Simulation summary

At the PET-OMat-S (machine-learned potential) level, MgCoO₂ (#156) (remark: not the ground state) shows an elastic constant C44 of 36.80 GPa.
At the PET-OMAD-S (machine-learned potential) level, YGaN2 (P3m1) shows an elastic constant C44 of 30.11 GPa, a Poisson's ratio (Hill average) of 0.377, a longitudinal speed of sound in a polycrystal of 5.791 km/s, a transverse speed of sound in a polycrystal of 2.576 km/s and an elastic Debye temperature of 353.8 K.
At the DFT-LDA level, La₃Sn (#221) shows an elastic constant C44 of 33.91 GPa, a Poisson's ratio (Hill average) of 0.280, a longitudinal speed of sound in a polycrystal of 3.417 km/s, a transverse speed of sound in a polycrystal of 1.890 km/s and an elastic Debye temperature of 201.1 K.
According to MACE-MPA-0 (machine-learned potential), RuCoNiSi6 (P3m1) has an elastic constant C44 of 41.85 GPa.